According to DFT-r2SCAN, WBe₁₂(110) in I4/mmm (2 Be termination above 2 Be and WBe₂) has a work function of 4.53 eV.

According to r2SCAN with HSE06 band edges, a substitutional Al impurity at the Si site in Cu₂SiS₃ in Cmc2₁ (in the growth regime where the defect forms most readily) has a formation energy with Fermi level in mid gap of 0.02 eV.